Calculated properties

gallium nitride, As_N–Mg_Ga complex, charge 0, spin 1/2, about C3v symmetry, nucleus: Ga with 4 N at 1.93 to 2.00 Å, 4.88 Å from the atom with the most spin, mean of 3 alike
functional: DD-PBE0 on HSE06 geometries
⁶⁹Ga nuclear quadrupole coupling eQV_zz/h: 11.7 MHz
local spin population from Voronoi analysis: 0.004 electrons

β-gallium oxide (space group C2/m, #12), Ca_Ga–Ge_Ga complex, charge +1, spin 1/2, on the Ga site with 4 O at a mean 1.84 Å and the Ga site with 6 O at a mean 2.00 Å, about C1 symmetry, nucleus: Ga with 4 O at 1.81 to 1.91 Å, 1.91 Å from the atom with the most spin
functional: DD-PBE0 on HSE06 geometries
⁶⁹Ga nuclear quadrupole coupling eQV_zz/h: 37.8 MHz
local spin population from Voronoi analysis: -0.005 electrons